DFT results

According to PBEsol, a rhenium-on-zinc substitution in Ag2O4SiZn (Pc, #7) (1-in-4 replacement) (remark: doubtful: two programs disagree under PBEsol) has a total spin moment ms of the cell of 3 Bohr magnetons and a largest on-site spin moment of 1.294 Bohr magnetons.